When Co2Y5Sb (space group Fmmm) is calculated with DFT (r2SCAN), the n(Sb 5p) per atom summed over filled states is 3.9 and the occupied Sb 5p band centre relative to EF is -3.21 eV. When RbPbCrF6 (space group P3) is calculated with hybrid DFT (HSE06), the calculated band gap is 5.45 eV. We ran r2SCAN+rVV10 on NpAgLiCl6 (space group P-31c) and found that its net spin moment is 0.00 Bohr magnetons per atom. When LuOI (space group P4/nmm) is calculated with r2SCAN+rVV10, the calculated band gap is 3.62 eV.